## Ag2CuGeS4 (I-4), (101) surface, ending in half a plane of Ag over S and Cu and, on the other side, ending in half a plane of Ag over S
r²SCAN results
average surface energy: 0.41 J/m²
tensile surface stress averaged over both faces and all in-plane directions: -0.1 N/m

## Sr2NiPt (R3m)
r2SCAN+rVV10 results
mean atomic volume: 30.3 Å³ per atom

## AgHg2AlTe4 (silver mercury aluminum telluride) (I-42m, tetragonal), (110) facet, Te-terminated, with 2 Hg beneath, from the bulk band edges
r2SCAN+rVV10 results
electron affinity (EA): 4.76 eV

## CuGa(S0.104Se0.896)2 (I-42d, tetragonal), random solid solution
r²SCAN results
energy of mixing: 2.6 meV per atom
regular solution parameter Ω: 0.056 eV per shared site
density ρ: 5.45 g cm⁻³
excess volume relative to Vegard's law: 0.0 %